DFT results

1. B4Mn2Nb (space group Immm): r²SCAN density of states within about 0.2 eV of the Fermi level 0.254 states/eV per atom, spin polarisation near the Fermi level -26.31 %, largest spin moment on one atom 2.344 μB
2. Al5Lu6Zn (space group Cmmm): GGA-PBEsol energy of formation -0.4 eV per atom
3. ZnCN2 (space group P63/mmc): PBEsol+SOC theoretical smallest direct gap 1.800 eV
4. AsLaSbY (space group R3m): r²SCAN lattice constant a 4.374 Å, lattice constant c 21.56 Å, density 5.920 g/cm³, mean distance to the nearest neighbour 3.042 Å